Computed values

tetragonal Pd₄Mg₃Al (space group I4/mmm, No. 139) | GGA-PBEsol | ΔH_f: -0.8 eV atom⁻¹
Hf3ScTi4As4 (space group I4mm) | GGA-PBEsol | ΔH_f: -1.0 eV atom⁻¹
orthorhombic W₃TiC₄ (space group Cmm2, No. 35) | PET-MAD-S 1.6 (machine-learned potential) | ΔH_f: -0.3 eV atom⁻¹
V3B2 (space group P4/mbm) | SOGGA | ΔH_f: -0.8 eV atom⁻¹ [experimental value: formation enthalpy = -303.76 kJ/mol (298 K)]
trigonal AgTlSnCl₆ (space group P312, No. 149) | r²SCAN | ΔH_f: -1.1 eV atom⁻¹
hexagonal Ni₃AuSn₂ (space group P6/mmm, No. 191) | HSE06 (remark: doubtful: it includes the strain energy of another functional's geometry) | ΔH_f: -0.1 eV atom⁻¹
orthorhombic Ta₃HfC₄ (space group Pmmm, No. 47) | WC | ΔH_f: -0.8 eV atom⁻¹
Sc2GaAl (space group Pmma) | BEEF-vdW | ΔH_f: -0.5 eV atom⁻¹